r2SCAN meta-GGA gives AuGaSn (space group P4/nmm) a resistivity at 300 K of a square wire 8 nm wide in r2SCAN of 32.1 μΩ cm.
Meep, on r²SCAN gives Re₂N (space group P6₃/mmc, hexagonal) (gap: HSE06, wavelength: 365, period: 100, width: 30, height: 220) (remark: a lower bound) a wire-grid extinction ratio at 365 nm of 66.7 dB.
r2SCAN meta-GGA predicts that a SrBi₃(111) slab (space group Pm3̄m, cubic) has a surface energy of 0.40 J/m2.
r²SCAN, with independent particles gives Tb₂PtAl₆Si₄ (space group R3̄m, rhombohedral) a film's extinction coefficient k at 365 nm of 2.60 and a film's refractive index n at 365 nm of 2.84.
r²SCAN+U predicts that Sr₂Cu(SeO₃)₃ (space group P1̄, triclinic) has a bulk modulus of 48 GPa.
r²SCAN+U with independent particles and r²SCAN+U's gap gives Cu3Co3Te2O12 (space group I213) an electronic permittivity by independent particles of 4.85, an absorption coefficient at 589 nm of 5.24 per μm and a limiting solar efficiency of a film 30 nm thick of 7.1 %.
Ziman's formula (on r²SCAN's electron-phonon coupling, with PBEsol's spin-orbit correction) gives Pt₃Cd₂In₂ (space group R3̄m, rhombohedral) (spin-orbit: if heavy) a rise of the phonon-limited resistivity with temperature at 300 K in r2SCAN, with any correction for spin-orbit coupling of 0.342 % per K.
r2SCAN meta-GGA gives double perovskite Ba₂ScNbO₆ a volume of 14.0 Å³/atom.
HSE06+D3 gives HgCdTe2 (space group R3m) a volume of 33.4 Å³/atom.
HSE06 hybrid DFT predicts that Sc₆WO₁₂ (space group R3̄, rhombohedral) (temperature: 300) has a lattice thermal conductivity along c at 300 K by the Boltzmann equation in HSE06 of 6.81 W/(m K).
HSE06 hybrid DFT gives SiTe (space group R3m, rhombohedral) a calculated least direct gap of 0.40 eV.
r2SCAN meta-GGA predicts that CrMnB₂ (space group Amm2, orthorhombic) has a bulk modulus of 259 GPa.
r2SCAN meta-GGA predicts that Al₄CO₄ (space group Cmc2₁, orthorhombic) has a density of 2.74 g/cm³, an energy above competing phases of -2 meV/atom and a cohesive energy of 6.21 eV/atom.
r²SCAN+rVV10 gives HfZn₂Ga (space group P4/mmm, tetragonal) a density of 9.96 g/cm³, an energy above competing phases of -23 meV/atom, a cohesive energy of 3.67 eV/atom and a states at Fermi level of 0.26 per eV per atom.
r²SCAN+rVV10 gives LaI2Br (space group Cmc21) (temperature: 300) a lattice thermal conductivity in its best direction at 300 K by the Boltzmann equation in r2SCAN of 1.84 W/(m K), a mean lattice thermal conductivity with one isotope of each element at 300 K by the Boltzmann equation in r2SCAN of 1.14 W/(m K), a share of the heat-carrying phonons' scattering that is by four-phonon collisions at 300 K by the Boltzmann equation in r2SCAN of 6.8 %, a free path beyond which half of the heat is carried at 300 K by the Boltzmann equation in r2SCAN of 12.9 nm, a lattice thermal conductivity along a at 300 K by the Boltzmann equation in r2SCAN of 1.84 W/(m K) and a lattice thermal conductivity along b at 300 K by the Boltzmann equation in r2SCAN of 0.40 W/(m K).
HSE06 hybrid DFT predicts that scheelite-type YAsO₄ has a calculated least direct gap of 6.18 eV and a calculated band gap with spin-orbit coupling of 6.18 eV.
G₀W₀@r²SCAN (with r²SCAN's spin-orbit coupling added) predicts that ZnGeAsP (space group I2₁2₁2₁, orthorhombic) has a calculated least direct gap by G0W0 with spin-orbit coupling of 1.72 eV and a calculated excess of the least direct gap over the band gap by G0W0 with spin-orbit coupling of 0.04 eV.
PBEsol, with the gap widened to HSE06's predicts that AgCd₂AlTe₄ (space group I4̄, tetragonal) (carriers: electrons) has an electronic permittivity with the gap widened to HSE06's of 7.4 and a static permittivity with the gap widened to HSE06's of 10.2.
HSE06 hybrid DFT predicts that ScInS₃ (space group R3c, rhombohedral) has a calculated band gap of 2.73 eV.
Boltzmann transport with scattering in proportion to the density of states (r²SCAN's bands fitted to HSE06's, with spin-orbit coupling) gives LaGaOSe2 (space group Pca21) (temperature: 900, bands: hse06, doping: 19) a Seebeck coefficient with 10¹⁹ electrons per cm³ at 900 K, with scattering in proportion to the density of states of -397 μV/K and a Seebeck coefficient with 10¹⁹ holes per cm³ at 900 K, with scattering in proportion to the density of states of 329 μV/K.
r2SCAN meta-GGA gives a Li₆Mg(325̄1) slab (space group R3̄, rhombohedral) a surface energy of 0.57 J/m2.
strained cells' levels (r²SCAN, without spin-orbit coupling) gives Sc₂SnTe₄ (space group Pnma, orthorhombic) (temperature: 300, bands: hse06, carriers: holes, doping: 19) a holes' deformation potential of 1.7 eV.
HSE06 hybrid DFT gives ordered Ba₀.₅Sr₀.₅O (space group R3̄m, rhombohedral) (temperature: 300) a lattice thermal conductivity along c at 300 K by the Boltzmann equation in HSE06 of 3.60 W/(m K).
r2SCAN meta-GGA gives Sc2HfSe4 (space group Cmmm) a volume of 22.5 Å³/atom.
r2SCAN meta-GGA predicts that LiBa₂Ag₃Bi₄ (space group P4̄m2, tetragonal) has a density of 8.17 g/cm³, an energy above competing phases of -5 meV/atom, a cohesive energy of 2.91 eV/atom and a states at Fermi level of 0.31 per eV per atom.
an optimally tuned hybrid with spin-orbit coupling gives BaGa₂SiS₆ (space group P1, triclinic) a calculated band gap of 4.44 eV. Measurements on BaGa2SiS6 (trigonal, R3) find a band gap of 3.75 eV.
optB86b-vdW gives Bi₃InS₆ (space group P2₁/m, monoclinic) a formation energy of -0.44 eV/atom.
HSE06 with spin-orbit coupling predicts that HgZnTeSe (space group R3m, rhombohedral) has a calculated band gap of 0.39 eV.
r²SCAN+rVV10 predicts that a TaSbO₅(110) slab (space group C2/c, monoclinic) has a surface energy of 1.37 J/m2.
HSE06 hybrid DFT gives SrMnAsF (space group P4/nmm, tetragonal) a birefringence at 248 nm on HSE06's bands of 0.384 and a refractive index at 248 nm on HSE06's bands of 2.17.
HSE06+D3 gives PdSeS (space group P2₁2₁2₁, orthorhombic) (temperature: 300) a lattice thermal conductivity along c at 300 K by the Boltzmann equation in HSE06 of 3.91 W/(m K).
HSE06 hybrid DFT predicts that CdGa₄Sb₄S (space group R3m, rhombohedral) has a lattice thermal conductivity along a at 300 K by the Boltzmann equation in HSE06 of 13.03 W/(m K), a lattice thermal conductivity along b at 300 K by the Boltzmann equation in HSE06 of 13.03 W/(m K), a lattice thermal conductivity along c at 300 K by the Boltzmann equation in HSE06 of 8.94 W/(m K), a free path beyond which half of the heat is carried at 300 K by the Boltzmann equation in HSE06 of 150.0 nm, a mean lattice thermal conductivity with one isotope of each element at 300 K by the Boltzmann equation in HSE06 of 11.86 W/(m K) and a share of the heat-carrying phonons' scattering that is by four-phonon collisions at 300 K by the Boltzmann equation in HSE06 of 15.0 %.